Computed values

| formula | space group | system | functional | d_min(Te–Te) [Å] |
|---|---|---|---|---|
| Au2K8TeCl5 | Fmm2, no. 42 | close pair | r²SCAN | 2.799 |